First-principles data

With rev-vdW-DF2, we obtain for Rh in place of one Si atom 1.9 Å below the Si-terminated TaSi2(10-12) surface a height of Rh above the clean surface's top atoms of -1.87 Å, a displacement of Rh from the lattice site of 0.09 Å, a distance from Rh to the nearest Si of 2.50 Å, a distance from Rh to the nearest Ta of 2.63 Å, a Bader charge of Rh of -0.95 e and a largest displacement of a host atom of 0.14 Å. Calculations on Rh in place of one Si atom 5.1 Å below the Si/Ti-terminated Ti5Si3(0001) surface with rev-vdW-DF2 yield a height of Rh above the clean surface's top atoms of -5.10 Å, a displacement of Rh from the lattice site of 0.08 Å, a distance from Rh to the nearest Ti of 2.60 Å, a distance from Rh to the nearest Si of 2.84 Å, a Bader charge of Rh of -1.78 e and a largest displacement of a host atom of 0.11 Å.